{"compound": "intermetallic Ti₃Mo₂Pt", "space_group": "P4/mmm", "method": "DFT (r2SCAN)", "mean Bader basin volume (Ti) [Å³]": 10.1, "mean Bader basin volume (Mo) [Å³]": 20.6, "mean Bader basin volume (Pt) [Å³]": 22.5}